Calculated properties

GGA-PBEsol run on orthorhombic SnGeSi2O8 (space group Immm, #71), at 9 GPa finished: longest distance from O to its first shell of neighbours = 1.987 Å, change in volume = -3.336 %
GGA-PBE run on tetragonal BaLaGaO4 (space group I4mm, #107) (remark: doubtful) finished: longest distance from O to its first shell of neighbours = 2.419 Å
GGA-PBEsol run on monoclinic BaLa2ZrO6 (space group P21/c, #14), -1% uniaxial strain along [010] finished: longest distance from O to its first shell of neighbours = 2.547 Å, mean transverse strain = 0.484 %
r²SCAN run on orthorhombic IrMoO5 (space group Amm2, #38), +2.4% biaxial strain in the (001) plane finished: longest distance from O to its first shell of neighbours = 2.048 Å, strain normal to the (001) plane = -0.959 %
GGA-PBEsol run on monoclinic TiSiO4 (space group P2, #3), +1.6% uniaxial strain along [010] finished: longest distance from O to its first shell of neighbours = 1.815 Å, mean transverse strain = -0.167 %
GGA-PBEsol run on monoclinic SiO2 (space group Cc, #9), at 2 GPa finished: longest distance from O to its first shell of neighbours = 1.627 Å, change in volume = -9.659 %
r²SCAN run on monoclinic TiGeSiO6 (space group P2, #3), -1.2% uniaxial strain along [001] finished: longest distance from O to its first shell of neighbours = 1.804 Å, mean transverse strain = 0.441 %
r²SCAN run on orthorhombic KScHf2O6 (space group Amm2, #38), at 5 GPa finished: longest distance from O to its first shell of neighbours = 2.218 Å, change in volume = -3.060 %
GGA-PBEsol run on orthorhombic WNbO4 (space group Cmmm, #65), -0.5% uniaxial strain along [010] finished: longest distance from O to its first shell of neighbours = 2.063 Å, mean transverse strain = 0.104 %
GGA-PBE run on monoclinic Pb3Ti2SnO9 (space group Cm, #8), +0.75% biaxial strain in the (001) plane finished: longest distance from O to its first shell of neighbours = 2.080 Å, strain normal to the (001) plane = -0.419 %
r²SCAN run on GeSiO4 (space group P2), -0.5% uniaxial strain along [001] finished: longest distance from O to its first shell of neighbours = 1.742 Å, mean transverse strain = 0.100 %
LDA run on orthorhombic NaSrTa2O6 (space group Cmmm, #65), -2% biaxial strain in the (001) plane finished: longest distance from O to its first shell of neighbours = 2.013 Å, strain normal to the (001) plane = 1.015 %
GGA-PBEsol run on layered Li2MnO3 (space group C2/m), -1.5% uniaxial strain along [100] (remark: not the ground state) finished: longest distance from O to its first shell of neighbours = 2.133 Å, mean transverse strain = 0.299 %
r²SCAN run on triclinic CdSnSiGeO7 (space group P1, #1), +2.4% uniaxial strain along [010] finished: longest distance from O to its first shell of neighbours = 1.769 Å, mean transverse strain = -0.881 %
GGA-PBEsol run on Ba3HfZr2O9 (space group Cmmm) finished: longest distance from O to its first shell of neighbours = 2.099 Å
GGA-PBEsol run on HfSnO4 (space group Cmmm) finished: longest distance from O to its first shell of neighbours = 2.080 Å
GGA-PBE run on Sr2PtO2S2 (space group Imm2), +0.5% uniaxial strain along [001] finished: longest distance from O to its first shell of neighbours = 2.103 Å, mean transverse strain = -0.105 %
GGA-PBE run on orthorhombic SnSiO4 (space group F222, #22) finished: longest distance from O to its first shell of neighbours = 1.970 Å
GGA-PBE run on monoclinic Sr2MgB2O6 (space group C2/m, #12), +1.5% biaxial strain in the (010) plane finished: longest distance from O to its first shell of neighbours = 1.399 Å, strain normal to the (010) plane = -0.584 %
GGA-PBE run on double perovskite MgLa2TiO6, +2% uniaxial strain along [100] finished: longest distance from O to its first shell of neighbours = 2.117 Å, mean transverse strain = -0.603 %
r²SCAN run on MgZn4O5 (space group C2/m), +0.75% uniaxial strain along [001] finished: longest distance from O to its first shell of neighbours = 2.146 Å, mean transverse strain = -0.194 %
GGA-PBE run on orthorhombic BaSrRu2O6 (space group Amm2, #38), +0.75% biaxial strain in the (100) plane finished: longest distance from O to its first shell of neighbours = 2.083 Å, strain normal to the (100) plane = -0.427 %
GGA-PBE run on Sr2WO5 (space group Pnma), +2% biaxial strain in the (001) plane finished: longest distance from O to its first shell of neighbours = 2.118 Å, strain normal to the (001) plane = -1.710 %
r²SCAN run on orthorhombic Ba2SrTi3O9 (space group Cmmm, #65), +1.6% uniaxial strain along [100] finished: longest distance from O to its first shell of neighbours = 2.022 Å, mean transverse strain = -0.349 %